Calculated properties

Ag1 Hf1 In1 Pd1 (F-43m, #216), (110) face, 9.3 Å film by PBEsol → specific surface energy 1.51 J/m^2